Simulation summary

DFT (PBEsol) gives Nb2VN3 in I4/mmm an enthalpy of formation of -1.2 eV per atom. DFT (PBEsol) predicts that SnIn2GeP4 in Fmm2 has an atomic volume of 23 Å³ per atom. v2-sregTM predicts that Ca4Au2Se in P21/m has an electronic DOS in a window of about ±0.4 eV centered on the Fermi energy of 0.522 states/eV per atom. SevenNet-0 (machine-learned potential) predicts that rhenium ruthenium antimonide (ReRu2Sb) in I4/mmm has an atomic volume of 16 Å³ per atom.